Calculated properties

SG4 run on Na3AgBr3I [Pm-3m, No. 221] (remark: doubtful: the cell and its end members may not have kept one structure) finished: Na4Br3I–Ag4Br3I mixing energy (Pm-3m endmembers as reference) = 36.90 meV atom⁻¹